Within DD-PBE0 on HSE06 geometries, W on Al's site in wurtzite AlN (space group P63mc) (charge 0, spin 3/2, about Cs symmetry, nucleus: N with 3 Al at 1.86 to 1.88 Å and 1 W at 2.18 Å, 2.18 Å from the atom with the most spin) (remark: the ground state is unsure) is found to have an isotropic ¹⁴N hyperfine coupling a of 7.65 MHz, an axial ¹⁴N hyperfine coupling b (A∥ = a + 2b) of 0.54 MHz, a quadrupole coupling eQVzz/h of ¹⁴N of 0.22 MHz and a net spin on the atom (in its Voronoi cell) of 0.146 electrons.
Within r2SCAN on HSE06 geometries, a nearest-neighbor Al_{Ga}–Mn_{Ga} pair in wurtzite gallium nitride (charge +1, spin 3/2, about C1 symmetry, nucleus: N with 1 Mn at 1.88 Å and 3 Ga at 2.00 to 2.01 Å, 1.88 Å from the atom with the most spin) (remark: in a test radical the isotropic part was over 25% off the all-electron value) is found to have an isotropic ¹⁴N hyperfine coupling a of -2.08 MHz and an axial ¹⁴N hyperfine coupling b (A∥ = a + 2b) of -1.79 MHz.
Fe_{B} in c-boron nitride (charge -1, spin 2, about D2d symmetry, nucleus: N with 3 B at 1.50 to 1.51 Å and 1 Fe at 1.84 Å, 1.84 Å from the atom with the most spin, mean of 4 alike) was studied in DD-PBE0 on HSE06 geometries, where its isotropic ¹⁴N hyperfine coupling a equals 0.33 MHz, its axial ¹⁴N hyperfine coupling b (A∥ = a + 2b) equals 1.11 MHz, its quadrupole coupling eQVzz/h of ¹⁴N equals -2.45 MHz and its net spin on the atom (in its Voronoi cell) equals 0.086 electrons.